Computed values

an isolated pair of neutral Ge and Kr atoms, lowest electronic state found, head-on collision, by centre-of-mass energy
functional: scalar-relativistic Hartree-Fock
remark: not checked against measurements
internuclear separation at closest approach for E = 1 eV: 2.415 Å
internuclear separation at closest approach for E = 3 eV: 2.071 Å
internuclear separation at closest approach for E = 10 eV: 1.715 Å
internuclear separation at closest approach for E = 30 eV: 1.411 Å
internuclear separation at closest approach for E = 100 eV: 1.088 Å
internuclear separation at closest approach for E = 300 eV: 0.828 Å

isolated neutral B–K atom pair, lowest-energy state found, zero impact parameter, as a function of c.m. collision energy
functional: scalar-relativistic LDA
remark: not checked against measurements
internuclear separation at closest approach for E = 1 eV: 1.738 Å
internuclear separation at closest approach for E = 3 eV: 1.532 Å
internuclear separation at closest approach for E = 10 eV: 1.225 Å
internuclear separation at closest approach for E = 30 eV: 0.977 Å
internuclear separation at closest approach for E = 100 eV: 0.726 Å
internuclear separation at closest approach for E = 300 eV: 0.487 Å

an isolated pair of neutral Cu and Se atoms, lowest electronic state found, head-on collision, by centre-of-mass energy
functional: scalar-relativistic MP2
remark: not checked against measurements
internuclear separation at closest approach for E = 1 eV: 1.648 Å
internuclear separation at closest approach for E = 3 eV: 1.575 Å
internuclear separation at closest approach for E = 10 eV: 1.428 Å
internuclear separation at closest approach for E = 30 eV: 1.234 Å
internuclear separation at closest approach for E = 100 eV: 0.996 Å

isolated neutral C–Tc atom pair, lowest-energy state found, zero impact parameter, as a function of c.m. collision energy
functional: scalar-relativistic PBE0
remark: not checked against measurements
internuclear separation at closest approach for E = 1000 eV: 0.4013 Å
internuclear separation at closest approach for E = 3000 eV: 0.2581 Å